Computed values

W2S3Se, sheet, +1% uniaxial strain along a shortest lattice vector; PBE0@PBE; calculated band gap E$_g$ 3.0 eV
MgCoO$_2$ (space group R3m); PET-OMat-S (machine-learned potential) (remark: not the ground state); incompressibility 118 GPa